Calculated properties

## CdZnGeO4 in I212121, neutral Ge vacancy, 28-atom cell, from the pure elements
vdW-DF-cx results
remark: doubtful: it includes the strain energy of another functional's geometry
defect formation enthalpy ΔH_f: 10.10 eV

## monoclinic Hf2 Se8 Ta1 Ti1 in C2/m
r2SCAN+D3(BJ) results
density of states N(E) averaged over approximately E_F ± 0.4 eV: 0.335 states/eV per atom

## Cl7 Nb3 Te1, neutral missing Cl atom (site 3 of 3) in a sheet, 33-atom simulation cell
r²SCAN results
remark: doubtful
valence band maximum below the vacuum level: 5.36 eV

## triclinic Mg6 S4 Se1 Te1 in P1
LDA results
remark: doubtful: it includes the strain energy of another functional's geometry
formation energy from the elements: -1.35 eV/atom

## Bi4Ge3O12 in I-43d, Pd substituting for Ge, 1 in 6
r2SCAN+D3(BJ)-ATM results
total spin magnetic moment of the cell: 2 μ_B
maximum local spin moment: 0.727 μ_B

## trigonal Fe2 Hf1 O9 Sr3 in P-3m1, neutral missing Sr atom (site 2 of 2), pure-element reservoirs, 45-atom supercell
r2SCAN+rVV10 results
remark: doubtful: it includes the strain energy of another functional's geometry
defect formation enthalpy ΔH_f: 8.61 eV

## trigonal Mg2 O8 Sb2 Sr1 in P-3
r²SCAN results
remark: doubtful
reciprocal of the direction-averaged inverse hole effective mass: 6.301 m₀

## orthorhombic Ge1 Mg2 N4 Sn1 in Pmn21, Si-on-Sn substitution, 1 of 4 replaced
BEEF-vdW results
remark: doubtful: it includes the strain energy of another functional's geometry
substitution energy: -2.55 eV

## Br1 H1 S1 Zr1, neutral missing Br atom in a sheet, 48-atom simulation cell
HSE06 results
remark: doubtful
computed largest gap near E_F: 1.130 eV

## monoclinic Mo1 S1 Te3 W1 in P21/m
HSEsol results
computed energy band gap: 1.06 eV

## monoclinic Bi1 S4 Tl2 Y1 in P2/m
r²SCAN results
unit cell dimension a: 7.077 angstrom
length of lattice vector b: 4.064 angstrom
c-axis lattice parameter: 7.815 angstrom

## monoclinic Ge7 Si2 Sn3 in Cm, As-on-Ge substitution (site 3 of 7), 1 of 21 replaced
PBEsol results
substitution energy: 0.39 eV

## triclinic As4 Ba2 In2 Sr1 in P-1, neutral missing Ba atom, pure-element reservoirs, 36-atom supercell
PBEsol results
defect formation enthalpy ΔH_f: 3.65 eV

## tetragonal Ag1 Au1 Mg2 in P4/mmm, Cu-on-Mg substitution, 1 of 16 replaced
r2SCAN-L results
density of states N(E) averaged over approximately E_F ± 0.4 eV: 0.279 states/eV per atom

## trigonal Au2 Ni1 Sc3 in P-3m1
PBEsol results
average volume per atom: 17.8 A^3/atom

## Bi2Te3 in R3m, sheet, 1 layer
LDA results
valence band maximum below the vacuum level: 5.48 eV
lab value: Bi2Te3 (R-3m): ionisation energy = 5.3 eV (photoemission threshold)

## Hf2Pt3Ni3 in P63/mmc, Y substituting for Hf (site 2 of 2), 1 in 12
HSE06 results
density of states N(E) averaged over approximately E_F ± 0.4 eV: 0.126 states/eV per atom

## K2PtAs2 in Cmcm, (100) surface, 9.5 Å film
PBEsol results
electron work function: 2.93 eV

## Sr3Zn3Al in P-1
PBEsol results
density of states N(E) averaged over approximately E_F ± 0.4 eV: 0.721 states/eV per atom

## CaPdZn11 in P-1, neutral Zn vacancy (site 6 of 7), 26-atom cell, from the pure elements
r2SCAN+SOC results
remark: doubtful: it includes the strain energy of another functional's geometry
defect formation enthalpy ΔH_f: 0.82 eV

## tetragonal As2 Mn1 Pd1 Sr1 (100) surface in I-4m2, slab thickness = 4.2 Å
PBEsol results
maximum local spin moment: 3.231 μ_B

## triclinic ordered PbS0.75Se0.25 in P-1, neutral missing Pb atom (next to 4 S and 2 Se), 32-atom simulation cell
r²SCAN results
mean outward displacement of first-shell atoms from the defect site: 0.116 angstrom
largest host-atom relaxation distance: 0.202 angstrom

## tetragonal In1 Mn1 Ti2 in P4/mmm, Tl-on-In substitution, 1 of 8 replaced
HSE06 results
remark: doubtful: it includes the strain energy of another functional's geometry
substitution energy: 0.68 eV

## Sn2S3Se in P3m1, As substituting for S (site 4 of 6), 1 in 18
LDA results
remark: doubtful: it includes the strain energy of another functional's geometry
substitution energy: 2.03 eV

## trigonal Li2ZrF6 (10-11) surface, slab thickness = 9.5 Å
PET-OMat-S (machine-learned potential) results
E_surf: 0.33 J m⁻²

## L12 CrPt3 in Pm-3m, Ca-on-Cr substitution, 1 of 8 replaced
OFR2 results
density of states N(E) averaged over approximately E_F ± 0.4 eV: 1.127 states/eV per atom
spin polarisation in the vicinity of the Fermi level: 48.11 %
maximum local spin moment: 2.954 μ_B

## Al2SnWO8 in Cm, Sb substituting for Sn, 1 in 4
optB88-vdW results
total spin magnetic moment of the cell: 1.002 μ_B
maximum local spin moment: 0.629 μ_B

## tetragonal Ag1 Cu5 (110) surface in P4/mmm, slab thickness = 3.7 Å
HISS results
density of states N(E) averaged over approximately E_F ± 0.2 eV: 0.239 states/eV per atom

## monoclinic C1 Ga1 Ti3 in C2/m, Mg-on-Ti substitution (next to 1 C), 1 of 18 replaced
r²SCAN results
unit cell dimension a: 10.70 angstrom
length of lattice vector b: 3.109 angstrom
c-axis lattice parameter: 8.902 angstrom
mean shortest interatomic distance from the doping site: 2.211 angstrom
ΔV_atom/V_atom: 0.902 %

## tetragonal Ba2 In4 Sn1 Zn3 in P-4m2, Sr-on-Ba substitution, doped with 25% strontium
HSE06 results
remark: doubtful: the k-mesh, or the interpolation on it, may be too coarse
density of states N(E) averaged over approximately E_F ± 0.4 eV: 0.302 states/eV per atom

## Ti6GaN, (11-20) film, about 12 Å thick (on the ordered crystal's own axes)
LDA results
computed energy band gap: 0.00 eV

## cubic Cu1 Se1 Te1 (001) surface in P213, slab thickness = 9.4 Å
LDA results
density of states N(E) averaged over approximately E_F ± 0.2 eV: 0.690 states/eV per atom